Relaxed structures from a DFT study of Ga on Al's site next to Si on Al's site in Al2O3 (R-3c)

They can include metastable forms, forms that only their symmetry keeps from distorting, and reference structures, such as a clean host or a free molecule. Many lattices were held, and may come from another functional. Learned potentials proposed many of the starting structures, and made any amorphous part.

A supercell with the defect (30 Al, 1 Ga, 48 O and 1 Si atoms, charge -1), relaxed in r2SCAN:
80
Lattice="4.7596 8.2438 0 9.5191 0 0 4.7596 -2.7479 -8.6642" pbc="T T T"
Al 9.519 0 -8.383
Al 14.315 0.005 -8.424
Al 11.884 4.088 -8.425
Al 16.636 4.151 -8.425
O 12.668 -0.127 -7.66
O 8.054 2.791 -7.662
O 12.592 5.581 -7.661
O 5.678 -1.378 -7.575
O 10.441 -1.389 -7.557
O 7.854 -0.105 -7.557
O 10.26 1.494 -7.556
O 15.018 1.499 -7.589
O 12.825 2.732 -7.589
O 10.245 4.014 -7.574
O 14.991 4.015 -7.589
O 17.391 5.608 -7.575
Al 11.964 1.345 -6.726
Al 7.131 1.444 -6.727
Al 9.519 5.496 -6.725
Al 14.221 5.454 -6.727
Al 7.087 -1.392 -6.257
Al 11.941 -1.411 -6.256
Al 9.53 2.802 -6.256
Al 14.279 2.748 -6.248
O 4.086 -1.492 -5.42
O 6.438 0.118 -5.386
O 11.582 0.105 -5.432
O 13.456 1.415 -5.4
O 8.396 1.732 -5.433
O 11.162 2.608 -5.385
O 6.326 2.701 -5.399
O 13.538 4.128 -5.399
O 8.767 4.283 -5.42
O 10.946 5.451 -5.419
O 15.718 5.517 -5.385
O 13.34 6.405 -5.435
Ga 9.52 0 -5.177
Al 4.769 0.022 -4.57
Al 7.115 4.12 -4.569
Al 11.913 4.103 -4.57
Al 11.88 1.335 -4.072
Al 7.182 1.378 -4.072
Al 9.519 5.496 -4.099
Al 14.254 5.531 -4.073
O 3.325 -0.001 -3.206
O 5.509 1.262 -3.219
O 12.615 2.843 -3.219
O 7.857 2.883 -3.206
O 5.671 4.142 -3.219
O 10.435 4.118 -3.24
O 7.867 5.392 -3.239
O 12.614 5.365 -3.206
O 10.253 6.98 -3.24
O 8.032 0.038 -3.09
O 10.295 1.269 -3.088
O 14.988 6.94 -3.092
Al 4.759 2.748 -2.401
Al 9.522 2.76 -2.391
Al 7.147 6.861 -2.392
Al 11.886 6.867 -2.392
Si 9.519 0 -2.103
Al 4.758 0.008 -1.919
Al 7.133 4.117 -1.918
Al 11.906 4.119 -1.918
O 1.562 -0.106 -1.118
O 8.829 1.405 -1.119
O 4.026 1.49 -1.068
O 6.217 2.742 -1.067
O 4.037 4.011 -1.068
O 8.802 3.999 -1.082
O 11.173 5.623 -1.083
O 8.582 6.865 -1.082
O 13.408 6.944 -1.119
O 6.386 -0.118 -1.04
O 10.985 2.774 -1.038
O 6.427 5.588 -1.039
Al 2.37 1.36 -0.246
Al 7.157 1.373 -0.246
Al 4.751 5.511 -0.246
Al 9.519 5.496 -0.233

A supercell with the defect (30 Al, 1 Ga, 48 O and 1 Si atoms, charge -1), relaxed in HSE06:
80
Lattice="4.7596 8.2438 0 9.5191 0 0 4.7596 -2.7479 -8.6642" pbc="T T T"
Al 9.519 0 -8.381
Al 14.317 0.006 -8.423
Al 11.883 4.086 -8.423
Al 16.634 4.153 -8.423
O 12.67 -0.128 -7.662
O 8.054 2.793 -7.664
O 12.59 5.58 -7.662
O 5.679 -1.377 -7.575
O 10.441 -1.389 -7.556
O 7.854 -0.106 -7.556
O 10.259 1.495 -7.555
O 15.019 1.5 -7.589
O 12.825 2.731 -7.589
O 10.245 4.014 -7.574
O 14.989 4.015 -7.589
O 17.39 5.609 -7.574
Al 11.965 1.344 -6.727
Al 7.132 1.446 -6.729
Al 9.519 5.496 -6.725
Al 14.219 5.454 -6.729
Al 7.085 -1.392 -6.256
Al 11.942 -1.412 -6.255
Al 9.531 2.803 -6.255
Al 14.279 2.748 -6.245
O 4.087 -1.493 -5.419
O 6.438 0.118 -5.385
O 11.587 0.105 -5.434
O 13.457 1.416 -5.399
O 8.393 1.736 -5.435
O 11.162 2.608 -5.385
O 6.325 2.702 -5.399
O 13.538 4.128 -5.398
O 8.767 4.285 -5.419
O 10.945 5.45 -5.418
O 15.718 5.517 -5.384
O 13.338 6.401 -5.435
Ga 9.521 0 -5.185
Al 4.769 0.022 -4.571
Al 7.115 4.12 -4.571
Al 11.913 4.103 -4.571
Al 11.881 1.334 -4.07
Al 7.182 1.378 -4.071
Al 9.519 5.496 -4.097
Al 14.253 5.53 -4.071
O 3.326 -0.002 -3.205
O 5.51 1.262 -3.218
O 12.615 2.843 -3.219
O 7.857 2.883 -3.205
O 5.671 4.141 -3.219
O 10.435 4.117 -3.24
O 7.867 5.391 -3.239
O 12.614 5.365 -3.205
O 10.254 6.98 -3.239
O 8.035 0.038 -3.089
O 10.295 1.266 -3.086
O 14.987 6.942 -3.091
Al 4.759 2.748 -2.401
Al 9.523 2.758 -2.392
Al 7.145 6.861 -2.393
Al 11.888 6.869 -2.393
Si 9.519 0 -2.103
Al 4.758 0.007 -1.918
Al 7.133 4.117 -1.918
Al 11.906 4.12 -1.918
O 1.558 -0.107 -1.12
O 8.832 1.401 -1.12
O 4.025 1.489 -1.068
O 6.217 2.742 -1.067
O 4.037 4.011 -1.067
O 8.803 3.998 -1.082
O 11.174 5.624 -1.083
O 8.581 6.865 -1.082
O 13.41 6.949 -1.12
O 6.386 -0.118 -1.039
O 10.985 2.774 -1.038
O 6.426 5.588 -1.038
Al 2.369 1.358 -0.249
Al 7.159 1.374 -0.249
Al 4.75 5.513 -0.249
Al 9.519 5.496 -0.234

A supercell with the defect (30 Al, 1 Ga, 48 O and 1 Si atoms, charge -1), relaxed in PBEsol:
80
Lattice="4.7596 8.2438 0 9.5191 0 0 4.7596 -2.7479 -8.6642" pbc="T T T"
Al 9.518 0 -8.376
Al 14.312 0.005 -8.423
Al 11.884 4.091 -8.423
Al 16.638 4.149 -8.423
O 12.663 -0.13 -7.656
O 8.058 2.788 -7.658
O 12.592 5.586 -7.657
O 5.677 -1.378 -7.578
O 10.442 -1.393 -7.557
O 7.849 -0.105 -7.557
O 10.262 1.498 -7.556
O 15.016 1.5 -7.588
O 12.826 2.734 -7.588
O 10.245 4.015 -7.577
O 14.991 4.013 -7.588
O 17.391 5.608 -7.578
Al 11.962 1.346 -6.724
Al 7.131 1.443 -6.725
Al 9.519 5.496 -6.728
Al 14.223 5.455 -6.725
Al 7.086 -1.389 -6.257
Al 11.939 -1.413 -6.256
Al 9.533 2.801 -6.256
Al 14.279 2.748 -6.25
O 4.086 -1.493 -5.421
O 6.436 0.12 -5.387
O 11.58 0.1 -5.421
O 13.449 1.419 -5.396
O 8.4 1.732 -5.422
O 11.166 2.609 -5.386
O 6.327 2.694 -5.396
O 13.544 4.133 -5.396
O 8.767 4.283 -5.421
O 10.946 5.452 -5.42
O 15.718 5.514 -5.386
O 13.338 6.41 -5.423
Ga 9.521 0 -5.191
Al 4.765 0.022 -4.572
Al 7.117 4.116 -4.572
Al 11.915 4.107 -4.572
Al 11.88 1.338 -4.068
Al 7.18 1.376 -4.069
Al 9.519 5.496 -4.098
Al 14.257 5.53 -4.069
O 3.327 0 -3.204
O 5.509 1.26 -3.218
O 12.614 2.845 -3.218
O 7.855 2.883 -3.204
O 5.673 4.142 -3.218
O 10.436 4.119 -3.242
O 7.867 5.389 -3.24
O 12.615 5.363 -3.204
O 10.251 6.981 -3.241
O 8.035 0.036 -3.099
O 10.294 1.267 -3.095
O 14.988 6.943 -3.1
Al 4.759 2.748 -2.401
Al 9.522 2.76 -2.395
Al 7.147 6.861 -2.396
Al 11.887 6.867 -2.396
Si 9.519 0 -2.105
Al 4.759 0.008 -1.916
Al 7.132 4.118 -1.916
Al 11.906 4.119 -1.916
O 1.561 -0.108 -1.119
O 8.831 1.404 -1.12
O 4.027 1.491 -1.066
O 6.215 2.742 -1.065
O 4.038 4.009 -1.065
O 8.801 3.997 -1.081
O 11.175 5.623 -1.082
O 8.581 6.867 -1.081
O 13.408 6.946 -1.12
O 6.387 -0.121 -1.042
O 10.982 2.775 -1.04
O 6.428 5.59 -1.041
Al 2.368 1.361 -0.251
Al 7.156 1.372 -0.25
Al 4.752 5.512 -0.25
Al 9.518 5.496 -0.236

A supercell with the defect (30 Al, 1 Ga, 48 O and 1 Si atoms, charge -1), relaxed in RPBE:
80
Lattice="4.7596 8.2438 0 9.5191 0 0 4.7596 -2.7479 -8.6642" pbc="T T T"
Al 9.519 0 -8.371
Al 14.313 0.006 -8.422
Al 11.885 4.089 -8.423
Al 16.636 4.149 -8.423
O 12.666 -0.127 -7.656
O 8.054 2.788 -7.657
O 12.594 5.583 -7.656
O 5.673 -1.378 -7.578
O 10.439 -1.396 -7.557
O 7.848 -0.1 -7.557
O 10.267 1.497 -7.556
O 15.02 1.496 -7.588
O 12.821 2.732 -7.587
O 10.247 4.018 -7.577
O 14.992 4.018 -7.588
O 17.393 5.605 -7.578
Al 11.963 1.343 -6.72
Al 7.133 1.444 -6.722
Al 9.519 5.496 -6.729
Al 14.22 5.455 -6.722
Al 7.084 -1.388 -6.256
Al 11.939 -1.416 -6.255
Al 14.278 2.748 -6.251
Al 9.535 2.802 -6.255
O 4.086 -1.489 -5.421
O 6.435 0.118 -5.385
O 11.586 0.094 -5.412
O 13.455 1.418 -5.396
O 8.402 1.74 -5.413
O 11.164 2.611 -5.385
O 6.324 2.699 -5.396
O 13.541 4.128 -5.396
O 8.764 4.282 -5.422
O 10.948 5.45 -5.421
O 15.72 5.515 -5.385
O 13.33 6.407 -5.415
Ga 9.521 0 -5.219
Al 4.765 0.022 -4.571
Al 7.117 4.116 -4.571
Al 11.915 4.107 -4.571
Al 11.88 1.338 -4.066
Al 7.18 1.376 -4.067
Al 9.519 5.496 -4.098
Al 14.257 5.53 -4.067
O 3.325 0.002 -3.201
O 5.512 1.264 -3.216
O 12.616 2.84 -3.216
O 7.854 2.881 -3.201
O 5.667 4.142 -3.216
O 10.432 4.118 -3.242
O 7.869 5.394 -3.24
O 12.617 5.364 -3.201
O 10.254 6.977 -3.241
O 8.036 0.031 -3.11
O 10.289 1.269 -3.106
O 14.993 6.946 -3.112
Al 4.759 2.748 -2.397
Al 9.521 2.759 -2.396
Al 7.147 6.863 -2.397
Al 11.888 6.867 -2.397
Si 9.519 0 -2.112
Al 4.759 0.008 -1.915
Al 7.132 4.118 -1.915
Al 11.906 4.118 -1.915
O 1.56 -0.103 -1.122
O 8.828 1.4 -1.122
O 4.026 1.487 -1.063
O 6.219 2.743 -1.063
O 4.035 4.012 -1.063
O 8.8 4.001 -1.081
O 11.172 5.62 -1.082
O 8.585 6.866 -1.08
O 13.412 6.945 -1.122
O 6.387 -0.117 -1.043
O 10.985 2.773 -1.042
O 6.425 5.588 -1.043
Al 2.368 1.359 -0.251
Al 7.158 1.372 -0.251
Al 4.752 5.513 -0.251
Al 9.519 5.496 -0.236
